First-principles data

Within HSE, infinite-layer CaFeO2 (#123) is found to have a lowest zone-center optical phonon frequency (negative if imaginary) of -179.3 cm-1.